compound	space group	system	theory	result	observed
rock-salt PbSe	Fm-3m	(110) surface, 19.8 Å film	GGA-PBEsol	EA 4.39 eV	PbSe (Fm-3m): electron affinity = 4.2 eV
Ta3Mo3N4	P4mm	(110) surface plane, 6.4 Å thick	GGA-PBEsol	calculated VBM–CBM gap 0.00 eV	-